[r²SCAN+rVV10] Ge(111) with top-site H termination (one H per top Ge atom) and 4.8 I per nm² substituted for H, 1.25 nm² cell (remark: from a provisional projection): mean ICOHP of the intact back bonds to Ge before the modification (surface Ge bonded to 1 I of the added atoms) = -5.29 eV, mean ICOHP of the intact back bonds to Ge after the modification (surface Ge bonded to 1 I of the added atoms) = -5.24 eV